monolayer MoSe2 with an adsorbed Fe_6 cluster, most favorable lying-down configuration
functional: r2SCAN+rVV10
remark: the flat form isn't level
r_min(Fe-Fe) within the cluster: 2.24 Å
shortest bond length to surface Se: 2.37 Å
Q_Bader of the cluster: 1.38 e
Hirshfeld net spin population N↑ − N↓ of the cluster: 19.6 μB
cluster–support adhesion energy, E_adh (gas-phase cluster fixed in the adsorbed geometry as reference, positive for binding): 3.91 eV